formula & symmetry & system & method & remark & result \\
\hline
C5 Hf4 Ti4 & C2/m & - & PBEsol & - & density of states within about 0.4 eV of the Fermi energy 0.466 states/eV per atom; formation energy referenced to the R$\bar{3}$m phases of Hf$_8$C$_5$ and Ti$_8$C$_5$ 34.44 meV atom⁻¹ \\
S6 Ta1 W2 & - & 2D sheet & PBE+SOC & doubtful: it includes the strain energy of another functional's geometry & E$_{form}$ -0.9 eV/atom \\
ordered Ta$_{0.5}$Nb$_{0.5}$SiC$_2$ & P3m1 & neutral antisite Nb on the Si sublattice (Nb$_\text{Si}$) (site 1 of 2), 32-atom supercell & PBE & - & density of states within about 0.4 eV of the Fermi energy 0.359 states/eV per atom \\
ordered Sn$_{0.75}$Si$_{0.25}$C & P$\bar{4}$3m & neutral C vacancy (V$_\text{C}$), 32-atom supercell & PBE & doubtful: the moment doesn't fit the electron count, so bands are partly filled on this k-mesh & cell spin magnetic moment 0.666 Bohr magnetons; maximum local spin moment 0.061 Bohr magnetons \\
ordered In$_{0.5}$Ga$_{0.5}$S$_{0.5}$Te$_{0.5}$ & Pmn2$_1$ & - & PET-OMAD-S (machine-learned potential) & without LO-TO splitting & maximum zone-center phonon frequency (no LO-TO splitting) 290 cm⁻¹ \\
Au1 Cu1 & Pmmn & (100) slab, thickness t = 7.0 Å & PBE & - & work function Φ 4.8 eV \\
Al3 As3 In1 N1 & Cm & neutral antisite In on the As sublattice (In$_\text{As}$) (site 1 of 2), 32-atom supercell & PBEsol & - & average outward movement of the atoms coordinating the defect site 0.111 Å; largest displacement of a host atom 0.204 Å \\
Ca1 Mg1 S2 & R$\bar{3}$m & (11$\bar{2}$0) slab, thickness t = 7.7 Å & PET-MAD-S 1.6 (machine-learned potential) & - & surface energy γ 0.9 J/m2 \\